formula & case & method & remark & energy of the non-flat (heaped or upright) geometry referenced to the flat-lying geometry [eV] \\
\hline
Mn5 cluster adsorbed on clean RuAl(110) & non-reacted adsorption configuration & GGA-PBEsol & the same calculation in r2SCAN+rVV10 missed its lab check & 1.88 \\
monolayer MoSe$_2$ with an adsorbed Al_3 cluster & non-reacted adsorption configuration & r2SCAN+rVV10 & this method missed its lab check & 0.28 \\